crystal, symmetry, functional, result
CeHf7O16, "P-1, #2", r2SCAN meta-GGA, nearest neighbours (Hf–O) 2.02 Å; nearest neighbours (Ce–O) 2.16 Å
Rb2CrSe3, "Cmcm, #63", r2SCAN+rVV10, mean Bader charge (Rb) 0.80 e; mean Bader charge (Cr) 1.23 e; mean Bader charge (Se) -0.95 e
CaAg5Al7, Imm2, r2SCAN meta-GGA, width of hyperbolic range 0.00 eV; mean interband ε2 from 800 to 2500 nm 46
Sc3RuIn, "Fmmm, #69", r2SCAN meta-GGA, volume 21.3 Å³/atom